When Li2CdPb (Fm-3m, #225) is calculated with MACE-MPA-0 (machine-learned potential), the lowest optical phonon at the zone centre (negative if imaginary) is 62.41 cm⁻¹.
We ran DFT (PBEsol) on K2SbNbO6 (Fm-3m, #225) and found that its lowest optical phonon at the zone centre (negative if imaginary) is 142.1 cm⁻¹, its mean electronic relative permittivity is 4.848, its long-wavelength refractive index (mean over directions) is 2.202 and its birefringence (extraordinary less ordinary index) is 0.000.
We ran MACE-MPA-0 (machine-learned potential) on NiCuAl2 (P4/mmm, #123) (-1.5% isotropic strain within the (110) plane) and found that its lowest optical phonon at the zone centre (negative if imaginary) is 133.9 cm⁻¹.
When CdZnS2 (P3m1, #156) (-0.75% [1-100] uniaxial strain) is calculated with DFT (PBE), the lowest optical phonon at the zone centre (negative if imaginary) is 53.31 cm⁻¹.
We ran PET-OMat-S (machine-learned potential) on CrMoO6 (P4/mbm, #127) and found that its lowest optical phonon at the zone centre (negative if imaginary) is -298.6 cm⁻¹.
When Sr2CaGa3Si3H3 (R3, #146) is calculated with DFT (PBEsol), the lowest optical phonon at the zone centre (negative if imaginary) is 98.16 cm⁻¹.
We ran PET-OMat-S (machine-learned potential) on LiBiCl6 (R-3, #148) and found that its lowest optical phonon at the zone centre (negative if imaginary) is 12.01 cm⁻¹.
When Sn3Sb4 (P6_3/m, #176) is calculated with DFT-LDA, the lowest optical phonon at the zone centre (negative if imaginary) is -42.68 cm⁻¹.
When SnGeTe2 (Cm, #8) is calculated with MACE-MPA-0 (machine-learned potential), the lowest optical phonon at the zone centre (negative if imaginary) is 67.08 cm⁻¹.
We ran DFT (PBEsol) on In2AlAs3 (I-4m2, #119) (under uniaxial strain of -3% in the [110] direction, other dimensions fixed) and found that its lowest optical phonon at the zone centre (negative if imaginary) is 40.16 cm⁻¹.
We ran DFT (PBE) on CdHgSe2 (R3m) and found that its lowest optical phonon at the zone centre (negative if imaginary) is 27.71 cm⁻¹.
We ran PET-OMat-S (machine-learned potential) on rock-salt PbS (+2.4% [001] uniaxial strain) and found that its lowest optical phonon at the zone centre (negative if imaginary) is -55.03 cm⁻¹.
When hexagonal close-packed Ti is calculated with DFT (PBEsol), the lowest optical phonon at the zone centre (negative if imaginary) is 128.7 cm⁻¹.
When MgGeO2 (P4/nmm) is calculated with rev-vdW-DF2, the lowest optical phonon at the zone centre (negative if imaginary) is -169.5 cm⁻¹.
When In2Ga4AlP7 (Imm2) is calculated with GFN1-xTB (tight binding), the lowest optical phonon at the zone centre (negative if imaginary) is 42.12 cm⁻¹.
When Al4SbAs3 (P-43m) (+1.5% biaxial strain in the (001) plane, other dimensions held) is calculated with PET-OMAD-S+D3(BJ) (machine-learned potential), the lowest optical phonon at the zone centre (negative if imaginary) is 75.71 cm⁻¹.
We ran MACE-MPA-0 (machine-learned potential) on AgCu2Sn (F-43m, #216) and found that its lowest optical phonon at the zone centre (negative if imaginary) is 85.63 cm⁻¹.
We ran SevenNet-0 (machine-learned potential) on CaMgFeH6 (F-43m) (-1.5% biaxial strain in the (110) plane) and found that its lowest optical phonon at the zone centre (negative if imaginary) is -311.4 cm⁻¹.
We ran DFT (PBE) on cubic Na3SbSe4 (+1.2% isotropic strain within the (001) plane) and found that its lowest optical phonon at the zone centre (negative if imaginary) is 44.54 cm⁻¹.
We ran DFT (PBEsol) on SiGe (Imm2, #44) (-1.5% isotropic strain within the (100) plane) and found that its lowest optical phonon at the zone centre (negative if imaginary) is 93.44 cm⁻¹.
We ran DFT (PBEsol) on Sr2InTaO6 (I4/m, #87) and found that its lowest optical phonon at the zone centre (negative if imaginary) is -76.95 cm⁻¹, its mean electronic relative permittivity is 4.501, its long-wavelength refractive index (mean over directions) is 2.122 and its birefringence (extraordinary less ordinary index) is 0.028.
When CdBa2Ca2Pd3O8 (P4/mmm, #123) is calculated with MACE-MPA-0 (machine-learned potential), the lowest optical phonon at the zone centre (negative if imaginary) is -82.23 cm⁻¹.
When NaKNb2O6 (R3, #146) is calculated with MACE-MPA-0 (machine-learned potential), the lowest optical phonon at the zone centre (negative if imaginary) is 27.77 cm⁻¹.
We ran PET-OMat-S (machine-learned potential) on NbTaN2 (P-6m2, #187) and found that its lowest optical phonon at the zone centre (negative if imaginary) is 170.3 cm⁻¹.
When HfTiMoN3 (P3m1, #156) is calculated with PET-OMat-S (machine-learned potential), the lowest optical phonon at the zone centre (negative if imaginary) is 103.5 cm⁻¹.
We ran DFT (PBEsol) on Zn2SSe (P3m1, #156) (at a pressure of 0.5 GPa) and found that its lowest optical phonon at the zone centre (negative if imaginary) is 60.15 cm⁻¹ and its mean electronic relative permittivity is 6.600.
We ran DFT (PBEsol) on CaCNSb (R3m, #160) (at a pressure of 0.5 GPa) and found that its lowest optical phonon at the zone centre (negative if imaginary) is 67.44 cm⁻¹.
When trigonal Te (P3121) (+1% biaxial strain in the (0001) plane) is calculated with DFT (PBE), the lowest optical phonon at the zone centre (negative if imaginary) is 81.79 cm⁻¹.
We ran PET-OMat-S+D3(BJ) (machine-learned potential) on LaTaO4 (R-3m) and found that its lowest optical phonon at the zone centre (negative if imaginary) is -129.7 cm⁻¹.
We ran GFN1-xTB (tight binding) on LiAg3Cl4 (C2/m) (remark: doubtful: it relaxed to a cell whose proportions differ from the given one's by over 8%) and found that its lowest optical phonon at the zone centre (negative if imaginary) is 40.27 cm⁻¹.
When cubic ZrO2 (Fm-3m, #225) is calculated with DFT (PBE), the lowest optical phonon at the zone centre (negative if imaginary) is 216.6 cm⁻¹.
When RbLiTi4O8 (F-43m, #216) is calculated with MACE-MPA-0 (machine-learned potential), the lowest optical phonon at the zone centre (negative if imaginary) is 112.2 cm⁻¹.